Calculated properties

According to DFT (r2SCAN), CoNiSi (101) in Pnma, no. 62 has a surface energy σ of 2.10 J m⁻².

According to DFT (r2SCAN), strontium chromate in I4₁/a, no. 88 has a formation energy of -2.54 eV per atom. In experiments on SrCrO4 (monoclinic, P21/c), the formation enthalpy is -1435 kJ/mol, or -2.479 eV/atom.

At the r²SCAN+rVV10 level, lead squarate (100) in I4/mcm, no. 140 shows a surface energy σ of 0.41 J m⁻².

According to r²SCAN+rVV10, HfZr2O in Pnna has a crystal density of 8.87 g/cc, an E_compound − E_competing phases of 22 meV/atom, a cohesive energy of 6.89 eV per atom and an electronic DOS g(E_F) of 0.42 per eV per atom.

At the DFT (r2SCAN) level, Sc₃AlC₄ in Immm, no. 71 shows an elastic shear modulus of 136 GPa and a modulus of elasticity of 323 GPa.

At the DFT (r2SCAN) level, Mg₄Sb₂O₉ in P3̄c1, no. 165 shows an elastic shear modulus of 91 GPa and a modulus of elasticity of 230 GPa.

According to DD-r²SCANH, MgCN2 in R-3m has a calculated energy band gap of 6.60 eV.

At the hybrid DFT (HSE06) level, MgCdTe₂ in P4̄m2, no. 115 (remark: without LO-TO splitting) shows an ω_max(Γ) of 255 cm⁻¹.

At the r²SCAN+rVV10 level, BiScSe3 in P21/m shows a κ_ph,a (300 K, r2SCAN BTE) of 1.54 W/(m·K), a lattice thermal conductivity along the b axis at room temperature (BTE, r2SCAN) of 2.86 W/(m·K), a κ_L along c at room temperature (r2SCAN-BTE) of 1.35 W/(m·K), a r2SCAN BTE mean free path Λ_50 at 50% thermal conductivity accumulation at room temperature of 37.2 nm, a lattice contribution to the thermal conductivity at room temperature (directional average, single isotope per element, r2SCAN + BTE) of 1.98 W/(m·K) and a Γ_4ph/Γ_total of heat-carrying phonons at room temperature (r2SCAN, BTE) of 8.7 %.

At the the Boltzmann equation for a metal (r²SCAN, scaled by Ziman's formula, with PBEsol's spin-orbit correction) level, Sc₂Hf₃N₄ in P3̄m1, no. 164 shows a Ziman resistivity ρ_e-ph at T = 77 K (r²SCAN plus SOC correction, if any) of 6.52 micro-ohm cm.

According to DFT (r2SCAN), Ba₃OTe₂ in Pnma, no. 62 has a K_0 of 29 GPa.

According to hybrid DFT (HSE06), In2AlN3 in Cmc21 has a calculated energy band gap of 2.10 eV.

According to r²SCAN+rVV10, TaMo₂O₆ in P4₂/mnm, no. 136 has a largest site-resolved magnetic moment of 0.98 μ_B, a J_s of 0.00 T, a modulus of the electron spin polarization P(E_F) of 0.00 % and a FM stabilisation energy against the most favourable competing order of -82 meV per magnetic atom.

According to DFT (r2SCAN), Cs₂In₇Sb (100) in P4̄m2, no. 115 has a surface energy σ of 0.36 J m⁻².

According to DFT (r2SCAN), Hf₂TiO₆ in P4₂/mnm, no. 136 has a formation energy of -3.59 eV per atom.

At the r²SCAN+rVV10 level, potassium hexafluorogermanate in P6₃mc, no. 186 shows a K_0 of 33 GPa.